AuAg4In (Cmmm), (100) surface, 4.1 Å film; r2SCAN meta-GGA; γ_surf: 0.96 J/m^2
ZrTiNbN3 (I4mm), (110) facet, film thickness 4.4 Å; r2SCAN meta-GGA; γ_surf: 1.39 J/m^2
LaOH (F-43m), (110) surface, 11.9 Å film; vdW-DF-cx (remark: doubtful: it includes the strain energy of another functional's geometry); γ_surf: 0.93 J/m^2
RbCaBrI2 (P2_1/m), (010) facet, film thickness 6.9 Å; r2SCAN meta-GGA; γ_surf: 0.23 J/m^2
TaNbGe (Pnma), (001) facet, film thickness 12.7 Å; SevenNet-l3i5 (machine-learned potential); γ_surf: 1.83 J/m^2
PdAl3 (Pnma), (100) surface, 13.4 Å film; GGA-PBEsol; γ_surf: 1.62 J/m^2
Co2Ag (P-3m1), (10-11) facet, film thickness 6.7 Å; GGA-PBEsol; γ_surf: 1.67 J/m^2
KNaPdSe2 (Cmc21), (110) surface, 14.3 Å film; HISS (remark: doubtful: it includes the strain energy of another functional's geometry); γ_surf: 0.91 J/m^2
La2NiGaSi2 (Imm2), (100) facet, film thickness 6.2 Å; MACE-MPA-0 (machine-learned potential); γ_surf: 1.16 J/m^2
CoVO4 (Cmcm), (110) surface, 13.5 Å film; GGA-PBEsol (remark: doubtful); γ_surf: 1.67 J/m^2
Ta5Cr (Cmmm), (010) facet, film thickness 13.6 Å; GGA-PBEsol; γ_surf: 2.60 J/m^2
Cu2In2Sb (C2/m), (010) surface, 11.5 Å film; GGA-PBEsol; γ_surf: 0.75 J/m^2
BaSnF6 (barium hexafluorostannate) (Fm-3m), (001) facet, film thickness 13.6 Å; DFT-LDA (remark: doubtful: it includes the strain energy of another functional's geometry); γ_surf: 0.28 J/m^2
Ba2InO3Br (P4/nmm), (100) facet, film thickness 4.2 Å; r2SCAN meta-GGA; γ_surf: 0.66 J/m^2
Ru2Rh (P-3m1), (10-11) surface, 9.2 Å film; OFR2 (remark: doubtful: it includes the strain energy of another functional's geometry); γ_surf: 3.05 J/m^2
CrAl12 (Im-3), (001) facet, film thickness 11.2 Å; HSE06 hybrid DFT (remark: doubtful: it includes the strain energy of another functional's geometry); γ_surf: 1.26 J/m^2
NbFeP (Pnma), (010) surface, 7.1 Å film; PET-OMat-S (machine-learned potential); γ_surf: 2.56 J/m^2
Zr4NbN4 (I4/m), (100) surface, 10.6 Å film; PET-MAD-S 1.6 (machine-learned potential); γ_surf: 2.32 J/m^2
NaNpCO5 (Pmn2_1), (100) facet, film thickness 9.7 Å; PET-OMat-S (machine-learned potential); γ_surf: 0.80 J/m^2
SrY2F8 (C2), (001) facet, film thickness 15.4 Å; SevenNet-0 (machine-learned potential); γ_surf: 0.44 J/m^2
BaPt2In (R-3m), (11-20) facet, film thickness 6.9 Å; r2SCAN meta-GGA; γ_surf: 0.88 J/m^2
SnAu (Pm-3m), (110) surface, 14.8 Å film; MS0 (remark: doubtful: it includes the strain energy of another functional's geometry); γ_surf: 0.44 J/m^2
CaMg2Rh (Pnma), (010) surface, 7.8 Å film; r2SCAN meta-GGA; γ_surf: 0.87 J/m^2
Mg2NbIr (F-43m), (110) facet, film thickness 18.0 Å; N12 (remark: doubtful: it includes the strain energy of another functional's geometry); γ_surf: 2.04 J/m^2